formula  space group  theory  elastic constant C44 [GPa]  Poisson's ratio (Hill average)  longitudinal speed of sound in a polycrystal [km/s]  transverse speed of sound in a polycrystal [km/s]  elastic Debye temperature [K]
Mg2HfRh4In  P4/mmm  DFT (PBEsol)  90.86  0.291  5.170  2.809  374.4